With PBE0-D3(BJ)//ωB97X-D3(BJ), we obtain for the gas-phase dissociative electron attachment e⁻ + P(OH)(OiPr)2 → P(OiPr)2 + OH⁻ (remark: not checked against measurements) a thermodynamic energy threshold E_thr at 0 K of 2.71 eV. With ωB97M-V//ωB97X-D3(BJ), we obtain for the gas-phase ion-pair formation e⁻ + Si(GeH3)(NMe2)3 → Si(GeH3)(NMe2)2⁻ + NMe2⁺ (rearranged) + e⁻ (remark: not checked against measurements) a thermodynamic energy threshold E_thr at 0 K of 8.35 eV. Calculations on the gas-phase dissociative electron attachment e⁻ + WCl5(OSiMe3) → WCl5⁻ + OSiMe3 with r²SCAN-D4//ωB97X-D3(BJ) (remark: not checked against measurements) yield a thermodynamic energy threshold E_thr at 0 K of 0.56 eV. With PBE0-D3(BJ)//ωB97X-D3(BJ), we obtain for the gas-phase dissociative ionization e⁻ + AsMe2(NHtBu) → AsMe2⁺ + NHtBu + 2 e⁻ (remark: not checked against measurements) a thermodynamic energy threshold E_thr at 0 K of 10.47 eV. With CCSD(T)//ωB97X-D3(BJ), we obtain for the gas-phase dissociative ionization e⁻ + Pt(MeCp)Me → Pt(MeCp) + CH3⁺ + 2 e⁻ (remark: not checked against measurements; a ground state's spin is unsure) a thermodynamic energy threshold E_thr at 0 K of 12.74 eV. Calculations on the gas-phase dissociative ionization e⁻ + MoCl5(thf) → MoCl5⁺ + THF + 2 e⁻ (thf: tetrahydrofuran) with ωB97M-V//ωB97X-D3(BJ) (remark: not checked against measurements; far from the other functionals) yield a thermodynamic energy threshold E_thr at 0 K of 10.35 eV. With r²SCAN-D4//ωB97X-D3(BJ), we obtain for the gas-phase dissociative electron attachment e⁻ + Y(NH2)(NEtMe)2 → Y(NEtMe)2 + NH2⁻ (remark: not checked against measurements) a thermodynamic energy threshold E_thr at 0 K of 3.44 eV. With B2GP-PLYP-D3(BJ)//ωB97X-D3(BJ), we obtain for the gas-phase dissociative ionization e⁻ + P(OH)(OiPr)2 → P(OH)(OiPr) + OiPr⁺ (rearranged) + 2 e⁻ (remark: not checked against measurements) a thermodynamic energy threshold E_thr at 0 K of 9.62 eV. With CCSD(T)//ωB97X-D3(BJ), we obtain for the gas-phase ion-pair formation e⁻ + FeI(CO)3 → FeI(CO)2⁻ + CO⁺ + e⁻ (remark: not checked against measurements; some of this molecule's thresholds have a large triples correction; a ground state's spin is unsure) a thermodynamic energy threshold E_thr at 0 K of 12.77 eV. With PBE0-D3(BJ)//ωB97X-D3(BJ), we obtain for the gas-phase dissociative ionization e⁻ + Hf(NHtBu)(OMe)3 → Hf(NHtBu)(OMe)2⁺ (rearranged) + OCH3 + 2 e⁻ (remark: not checked against measurements) a thermodynamic energy threshold E_thr at 0 K of 10.43 eV. With r²SCAN-D4//ωB97X-D3(BJ), we obtain for the gas-phase dissociative ionization e⁻ + YCl2(NEt2) → YCl2 + NEt2⁺ (rearranged) + 2 e⁻ (remark: not checked against measurements) a thermodynamic energy threshold E_thr at 0 K of 8.88 eV. With CCSD(T)//ωB97X-D3(BJ), we obtain for the gas-phase ion-pair formation e⁻ + Rh(NH2)(chd) → Rh(chd)⁺ + NH2⁻ + e⁻ (chd: 1,3-cyclohexadiene) (remark: not checked against measurements; some of this molecule's thresholds have a large triples correction) a thermodynamic energy threshold E_thr at 0 K of 8.75 eV. With PBE0-D3(BJ)//ωB97X-D3(BJ), we obtain for the gas-phase dissociative electron attachment e⁻ + Zr(SiH3)(NMe2)3 → Zr(SiH3)(NMe2)2⁻ + NMe2 (remark: not checked against measurements) a thermodynamic energy threshold E_thr at 0 K of 3.27 eV. With ωB97M-V//ωB97X-D3(BJ), we obtain for the gas-phase dissociative electron attachment e⁻ + BMe2(OPh) → BMe2 + OPh⁻ (remark: not checked against measurements) a thermodynamic energy threshold E_thr at 0 K of 2.91 eV. With ωB97M-V//ωB97X-D3(BJ), we obtain for gas-phase dissociative attachment (e + SbCl2(NiPr2) → NiPr2⁻ + SbCl2) (remark: not checked against measurements) a thermodynamic energy threshold E_thr at 0 K of 1.66 eV. Calculations on neutral loss of NH3 on electron ionization of gaseous ZrF4(NH3) (products: ZrF4⁺ + NH3 + 2 e⁻) with CCSD(T)//ωB97X-D3(BJ) (remark: not checked against measurements) yield a thermodynamic energy threshold E_thr at 0 K of 15.10 eV. With CCSD(T)//ωB97X-D3(BJ), we obtain for the gas-phase ion-pair formation e⁻ + ZrCl2(OiPr) → ZrCl(OiPr)⁺ + Cl⁻ + e⁻ (remark: not checked against measurements) a thermodynamic energy threshold E_thr at 0 K of 8.20 eV. Calculations on the gas-phase dissociative ionization e⁻ + TaCl4(NMe2) → TaCl4 + NMe2⁺ (rearranged) + 2 e⁻ with B2GP-PLYP-D3(BJ)//ωB97X-D3(BJ) (remark: not checked against measurements) yield a thermodynamic energy threshold E_thr at 0 K of 9.19 eV. Calculations on the gas-phase dissociative electron attachment e⁻ + Y(NCO)3 → Y(NCO)2 + NCO⁻ with CCSD(T)//ωB97X-D3(BJ) (remark: not checked against measurements) yield a thermodynamic energy threshold E_thr at 0 K of 1.77 eV. Calculations on the gas-phase dissociative electron attachment e⁻ + Mg(NH2)(NHtBu) → Mg(NHtBu) + NH2⁻ with CCSD(T)//ωB97X-D3(BJ) (remark: not checked against measurements) yield a thermodynamic energy threshold E_thr at 0 K of 2.92 eV. Calculations on the gas-phase ion-pair formation e⁻ + NbF4(OtBu) → NbF4⁻ + OtBu⁺ (rearranged) + e⁻ with B2GP-PLYP-D3(BJ)//ωB97X-D3(BJ) (remark: not checked against measurements) yield a thermodynamic energy threshold E_thr at 0 K of 8.53 eV. With ωB97M-V//ωB97X-D3(BJ), we obtain for the gas-phase ion-pair formation e⁻ + SbH(tBu)2 → Sb(tBu)2⁺ + H⁻ + e⁻ (remark: not checked against measurements) a thermodynamic energy threshold E_thr at 0 K of 9.04 eV. With PBE0-D3(BJ)//ωB97X-D3(BJ), we obtain for the gas-phase ion-pair formation e⁻ + Se(OH)(OtBu) → Se(OtBu)⁺ + OH⁻ + e⁻ (remark: not checked against measurements) a thermodynamic energy threshold E_thr at 0 K of 9.35 eV. Calculations on the gas-phase dissociative electron attachment e⁻ + Nb(NtBu)(OH) → Nb(OH) + NtBu⁻ with CCSD(T)//ωB97X-D3(BJ) (remark: not checked against measurements; a ground state's spin is unsure) yield a thermodynamic energy threshold E_thr at 0 K of 5.32 eV.